Simulation summary

| Compound | Space group | Case | Functional | Remark | Result |
|---|---|---|---|---|---|
| InGaZnO₄ | P2/m, #10 | complex of an oxygen-site vacancy and the hydrogen interstitial (V_O–Hᵢ), with its cations ordered, on the O site with 3 In + 1 Zn neighbours at a mean 2.12 Å, net spin 1 μB at charge +2 and 0 μB at charge +1, in a metastable form at charge +1 | HISS | one charge is never the lowest (negative U); the pair isn't bound at some charges | generalized coordinate change ΔQ, charge states +2/+1 7.06 amu^½ Å; largest atom displacement on changing charge state, +2/+1 0.77 Å |
| TiSi₂(001) (Strukturbericht C54, clean surface) | - | surface Si atom (bonded to 2 Si and 3 Ti, and to O of the adsorbate; 0.1 Å below the adsorbate-free surface's top heavy atom) beside reacted H2O2 (split into OH (on Ti) and OH (on Si and Ti)), coverage 0.64 per nm² | RPBE ΔSCF on r²SCAN+rVV10 geometries | its lab check passed, but had no case like this; the thin slab distorts; the surface is metastable, as it has a lower form; other products may be lower | Si 2p3/2 binding energy (referenced to the Fermi level, calibrated to one measured line) 100.01 eV; Si 2p3/2 CLS relative to the substrate component 0.94 eV |